m-ZrO2, Sc atom occupying a Zr lattice site adjacent to a Cl atom occupying an O lattice site, S = 1/2 center of charge +1 and roughly C1 symmetry, on the O site coordinated by 3 Zr at 2.09 Å on average by HSE06 (remark: this charge is never the stable one) => sum of Cl atomic spin populations 0.12 electrons, sum of O atomic spin populations 0.90 electrons, sum of Sc atomic spin populations -0.01 electrons, sum of Zr atomic spin populations -0.01 electrons